formula, system, functional, remark, quadrupole coupling C_Q of ¹⁷O [MHz]
amorphous InGaZnO4 generated with a cooling rate of 270 K/ps, "O atom (bonded to 2 In and 2 Ga; 2.53 Å from the defect) at an O vacancy holding one H (charge -1; as H on metal; the missing O was bonded to 1 In, 1 Ga and 2 Zn; nearest metals Zn at 1.7 Å, Zn at 1.8 Å, Ga at 1.8 Å, In at 2.6 Å and Zn at 3.3 Å)", LAK on r2SCAN geometries, "such values missed their lab check; a learned potential made the glass; it may ionize in a larger cell; metals trap two of the electrons, and in HSE06 such forms are almost never as stable as charge +1", 2.14